First-principles data

| compound | symmetry | system | method | computed minimum direct band gap [eV] |
|---|---|---|---|---|
| GaCl2Br | C2/m | under 3 GPa | HSE06+D3 | 5.098 |